crystal & system & functional & theoretical energy gap [eV] & experiment \\
\hline
AlB2-type magnesium diboride & shear strain of +4.5% between the [1$\bar{1}$00] and [11$\bar{2}$0] directions & r²SCAN & 0.00 & unstrained MgB2 (P6/mmm): band gap 0 eV (a metal, no gap) \\